First-principles data

compound & system & method & remark & result \\
\hline
(001) surface of anatase TiO₂, initially clean, following adsorption of 7.0 HF nm⁻² & periodic surface cell, 1.28 nm² in area & r²SCAN+rVV10 & a rebuilt layer, which a real surface needn't reach; the starting surface has a lower form & mean Bader charge before modification of surface O bonded to 1 H of the added atoms -1.10 e; final-state mean Bader charge of surface oxygen bonded to 1 added H -1.16 e; avg. O-Ti back bond length, surface before modification, intact bonds, surface O with 1 added H 2.195 Å; mean bond distance from surface O carrying 1 added H to its back-bonded Ti neighbours, intact bonds, after modification 1.863 Å \\
H-terminated Ge(110) surface, one H atop each top Ge atom, after Br substitution of 6.6 H nm⁻² & periodic surface cell, 1.36 nm² in area & r²SCAN+rVV10 & - & mean Bader charge before modification of surface Ge bonded to 1 Br of the added atoms 0.31 e; final-state mean Bader charge of surface germanium bonded to 1 added Br 0.39 e; pre-modification average Ge–Ge back-bond distance (bonds that remain unbroken) at surface Ge sites that bind 1 added Br 2.433 Å; post-modification average Ge–Ge back-bond distance (unbroken bonds) at surface Ge sites with 1 added Br 2.426 Å \\
clean Rh(111) surface after uptake of 5.4 Br atoms/nm² & periodic surface cell, 0.75 nm² in area & r²SCAN+rVV10 & r2SCAN+rVV10's magnetism here may be an artefact & mean Bader charge before modification of surface Rh bonded to 1 Br of the added atoms -0.05 e; final-state mean Bader charge of surface rhodium bonded to 1 added Br 0.07 e; pre-modification average Rh–Rh back-bond distance (bonds that remain unbroken) at surface Rh sites that bind 1 added Br 2.668 Å; post-modification average Rh–Rh back-bond distance (unbroken bonds) at surface Rh sites with 1 added Br 2.668 Å \\
diamond(111), with one H on each top C atom, after replacing 9.1 H per nm² by Cl & periodic surface cell, 0.88 nm² in area & r²SCAN+rVV10 & - & mean Bader charge before modification of surface C bonded to 1 Cl of the added atoms 0.02 e; final-state mean Bader charge of surface carbon bonded to 1 added Cl 0.10 e; pre-modification average C–C back-bond distance (bonds that remain unbroken) at surface C sites that bind 1 added Cl 1.532 Å; post-modification average C–C back-bond distance (unbroken bonds) at surface C sites with 1 added Cl 1.538 Å \\
initially bare rutile GeO2(110), after replacing 3.7 O per nm² by 2 Cl each & 1.07 nm² cell & r²SCAN+rVV10 & sensitive to the slab's thickness & mean Bader charge before modification of surface Ge bonded to 1 Cl of the added atoms 2.54 e; final-state mean Bader charge of surface germanium bonded to 1 added Cl 2.48 e; avg. Ge-O back bond length, surface before modification, intact bonds, surface Ge with 1 added Cl 1.893 Å; mean bond distance from surface Ge carrying 1 added Cl to its back-bonded O neighbours, intact bonds, after modification 1.903 Å \\
initially clean rutile SnO₂(110) with 7.0 adsorbed HBr molecules per nm² & periodic surface cell, 1.29 nm² in area & r²SCAN+rVV10 & a rebuilt layer, which a real surface needn't reach; sensitive to the slab's thickness & mean Bader charge before modification of surface O bonded to 1 H of the added atoms -1.22 e; final-state mean Bader charge of surface oxygen bonded to 1 added H -1.29 e; avg. O-Sn back bond length, surface before modification, intact bonds, surface O with 1 added H 1.978 Å; mean bond distance from surface O carrying 1 added H to its back-bonded Sn neighbours, intact bonds, after modification 2.019 Å \\
initially bare α-Al2O3(1-102), after adsorbing 1.6 HF per nm² & 1.22 nm² cell & r²SCAN+rVV10 & - & mean Bader charge before modification of surface Al bonded to 1 F of the added atoms 2.58 e; final-state mean Bader charge of surface aluminum bonded to 1 added F 2.61 e; avg. Al-O back bond length, surface before modification, intact bonds, surface Al with 1 added F 1.869 Å; mean bond distance from surface Al carrying 1 added F to its back-bonded O neighbours, intact bonds, after modification 1.983 Å \\
initially bare CoSi2(111), ending in a Si-Co-Si trilayer, after adsorbing 16.4 N per nm² & 1.10 nm² cell & r²SCAN+rVV10 & a rebuilt layer, which a real surface needn't reach; r2SCAN+rVV10's magnetism here may be an artefact & average Bader charge before modification on lifted surface Si bonded to 3 added N 0.54 e; mean Bader charge after the modification, lifted surface Si bonded to 3 N of the added atoms 2.61 e; mean bond length before surface treatment for the retained back bonds to cobalt of a lifted surface silicon atom binding 3 added N 2.305 Å; Si–Co bond length following modification, averaged over the intact back bonds of raised surface Si bonded to 3 added N 2.281 Å \\
initially bare GaN(10-10), after adsorbing 6.1 H per nm² & 0.99 nm² cell & r²SCAN+rVV10 & - & mean Bader charge before modification of surface Ga bonded to 1 H of the added atoms 1.55 e; final-state mean Bader charge of surface gallium bonded to 1 added H 1.52 e; avg. Ga-N back bond length, surface before modification, intact bonds, surface Ga with 1 added H 1.867 Å; mean bond distance from surface Ga carrying 1 added H to its back-bonded N neighbours, intact bonds, after modification 1.966 Å \\
initially bare TaN(100) in its cubic phase, after O-for-N substitution of 10.4 N per nm² at 2 O per N & periodic surface cell, 0.77 nm² in area & r²SCAN+rVV10 & a rebuilt layer, which a real surface needn't reach; r2SCAN+rVV10's magnetism here may be an artefact; the slab may be too thin; the starting surface has a lower form & average Bader charge before modification on lifted surface Ta bonded to 5 added O 1.90 e; mean Bader charge after the modification, lifted surface Ta bonded to 5 O of the added atoms 2.91 e \\
rearranged configuration of clean monoclinic ZrO₂(001) after HCl adsorption at 5.6 molecules/nm² & periodic surface cell, 1.07 nm² in area & r²SCAN+rVV10 & a rebuilt layer, which a real surface needn't reach & mean Bader charge before modification of surface Zr bonded to 1 Cl of the added atoms 2.61 e; final-state mean Bader charge of surface zirconium bonded to 1 added Cl 2.64 e; avg. Zr-O back bond length, surface before modification, intact bonds, surface Zr with 1 added Cl 2.107 Å; mean bond distance from surface Zr carrying 1 added Cl to its back-bonded O neighbours, intact bonds, after modification 2.127 Å \\
a rearranged form of fluorinated hexagonal La2O3(0001), with F, after adsorbing 6.7 HF per nm² & 1.20 nm² cell & r²SCAN+rVV10 & a rebuilt layer, which a real surface needn't reach & mean Bader charge before modification of surface O bonded to 1 H of the added atoms -1.37 e; final-state mean Bader charge of surface oxygen bonded to 1 added H -1.33 e; avg. O-La back bond length, surface before modification, intact bonds, surface O with 1 added H 2.379 Å; mean bond distance from surface O carrying 1 added H to its back-bonded La neighbours, intact bonds, after modification 2.465 Å \\
clean Ir(100) surface after uptake of 27.2 O atoms/nm² & periodic surface cell, 1.18 nm² in area & r²SCAN+rVV10 & a rebuilt layer, which a real surface needn't reach & mean Bader charge before modification of surface Ir bonded to 1 O of the added atoms 0.08 e; final-state mean Bader charge of surface iridium bonded to 1 added O 0.28 e; pre-modification average Ir–Ir back-bond distance (bonds that remain unbroken) at surface Ir sites that bind 1 added O 2.712 Å; post-modification average Ir–Ir back-bond distance (unbroken bonds) at surface Ir sites with 1 added O 2.711 Å \\
TiO₂-terminated (001) face of tetragonal SrTiO₃, bare to begin with, after each of 0.8 O per nm² is replaced by 2 Cl & periodic surface cell, 1.21 nm² in area & r²SCAN+rVV10 & - & mean Bader charge before modification of surface Ti bonded to 1 Cl of the added atoms 2.29 e; final-state mean Bader charge of surface titanium bonded to 1 added Cl 2.26 e; avg. Ti-O back bond length, surface before modification, intact bonds, surface Ti with 1 added Cl 1.926 Å; mean bond distance from surface Ti carrying 1 added Cl to its back-bonded O neighbours, intact bonds, after modification 1.930 Å \\
initially bare NbN(100), after replacing 10.3 N per nm² by 3 F each & 0.78 nm² cell & r²SCAN+rVV10 & a rebuilt layer, which a real surface needn't reach; the slab may be too thin & average Bader charge before modification on lifted surface Nb bonded to 3 added F 1.60 e; mean Bader charge after the modification, lifted surface Nb bonded to 3 F of the added atoms 1.66 e; mean bond length before surface treatment for the retained back bonds to nitrogen of a lifted surface niobium atom binding 3 added F 2.296 Å; Nb–N bond length following modification, averaged over the intact back bonds of raised surface Nb bonded to 3 added F 2.078 Å \\
F-covered AlN(101̄0) at a coverage of 13.0 F atoms/nm², starting from the clean surface & periodic surface cell, 0.93 nm² in area & r²SCAN+rVV10 & a rebuilt layer, which a real surface needn't reach; not fully relaxed & average Bader charge before modification on lifted surface Al bonded to 4 added F 2.43 e; mean Bader charge after the modification, lifted surface Al bonded to 4 F of the added atoms 2.60 e \\
pristine Cu₂O(111) after adsorption of 2.4 HBr/nm² & periodic surface cell, 1.24 nm² in area & r²SCAN+rVV10 & a rebuilt layer, which a real surface needn't reach & mean Bader charge before modification of surface Cu bonded to 1 Br of the added atoms 0.32 e; final-state mean Bader charge of surface copper bonded to 1 added Br 0.51 e; mean length of the intact back bonds to Cu, O before the modification (surface Cu bonded to 1 Br of the added atoms) 2.373 Å; mean length of the intact back bonds to Cu, O after the modification (surface Cu bonded to 1 Br of the added atoms) 2.557 Å \\
β-Si₃N₄(0001) with surface densities of 6.0 nm⁻² OH and 6.0 nm⁻² NH, following replacement of 0.7 nm⁻² OH with Br & periodic surface cell, 1.50 nm² in area & r²SCAN+rVV10 & the starting surface has a lower form & mean Bader charge before modification of surface Si bonded to 1 Br of the added atoms 3.25 e; final-state mean Bader charge of surface silicon bonded to 1 added Br 3.12 e; avg. Si-N back bond length, surface before modification, intact bonds, surface Si with 1 added Br 1.724 Å; mean bond distance from surface Si carrying 1 added Br to its back-bonded N neighbours, intact bonds, after modification 1.715 Å \\
a rearranged form of bare C54-TiSi2(001), after adsorbing 15.3 Br per nm² & 1.57 nm² cell & r²SCAN+rVV10 & a lower structure may exist; a rebuilt layer, which a real surface needn't reach; r2SCAN+rVV10's magnetism here may be an artefact & average Bader charge before modification on lifted surface Si bonded to 2 added Br -0.78 e; mean Bader charge after the modification, lifted surface Si bonded to 2 Br of the added atoms 1.25 e; avg. d(Si–Si) of intact backbonds before modification (lifted surface Si bound to 2 added Br) 2.368 Å; mean length after the modification step of the back bonds to silicon that remain intact, at a lifted surface silicon atom bonded to 2 of the added bromine atoms 2.383 Å \\
clean Nb(110) surface after uptake of 9.8 I atoms/nm² & periodic surface cell, 0.92 nm² in area & r²SCAN+rVV10 & a rebuilt layer, which a real surface needn't reach & mean Bader charge before modification of surface Nb bonded to 1 I of the added atoms -0.04 e; final-state mean Bader charge of surface niobium bonded to 1 added I 0.14 e; pre-modification average Nb–Nb back-bond distance (bonds that remain unbroken) at surface Nb sites that bind 1 added I 2.833 Å; post-modification average Nb–Nb back-bond distance (unbroken bonds) at surface Nb sites with 1 added I 2.839 Å \\
Cl-covered InP(110) at a coverage of 2.7 Cl atoms/nm², starting from the clean surface & periodic surface cell, 1.47 nm² in area & r²SCAN+rVV10 & a rebuilt layer, which a real surface needn't reach & mean Bader charge before modification of surface In bonded to 1 Cl of the added atoms 0.90 e; final-state mean Bader charge of surface indium bonded to 1 added Cl 1.05 e; avg. In-P back bond length, surface before modification, intact bonds, surface In with 1 added Cl 2.538 Å; mean bond distance from surface In carrying 1 added Cl to its back-bonded P neighbours, intact bonds, after modification 2.531 Å \\
originally adsorbate-free amorphous InGaZnO₄ following an uptake of 3.4 HCl per nm² & periodic surface cell, 1.16 nm² in area & r²SCAN+rVV10 & a rebuilt layer, which a real surface needn't reach; one patch of a glass that a learned potential made & mean Bader charge before modification of surface Zn bonded to 1 Cl of the added atoms 1.28 e; final-state mean Bader charge of surface zinc bonded to 1 added Cl 1.27 e; avg. Zn-O back bond length, surface before modification, intact bonds, surface Zn with 1 added Cl 1.917 Å; mean bond distance from surface Zn carrying 1 added Cl to its back-bonded O neighbours, intact bonds, after modification 1.952 Å \\
OH-terminated a-SiO₂ with 5.5 HF/nm² adsorbed (rearranged structure) & periodic surface cell, 1.45 nm² in area & r²SCAN+rVV10 & a rebuilt layer, which a real surface needn't reach; one patch of a glass that a learned potential made & average Bader charge before modification on lifted surface O bonded to 3 added H -1.68 e; mean Bader charge after the modification, lifted surface O bonded to 3 H of the added atoms -1.25 e \\
initially clean bixbyite In₂O₃(111) after adsorption of 6.8 HCl/nm² & periodic surface cell, 1.78 nm² in area & r²SCAN+rVV10 & a rebuilt layer, which a real surface needn't reach & average Bader charge before modification on lifted surface In bonded to 3 added Cl 1.91 e; mean Bader charge after the modification, lifted surface In bonded to 3 Cl of the added atoms 1.73 e; mean bond length before surface treatment for the retained back bonds to oxygen of a lifted surface indium atom binding 3 added Cl 2.146 Å; In–O bond length following modification, averaged over the intact back bonds of raised surface In bonded to 3 added Cl 2.107 Å \\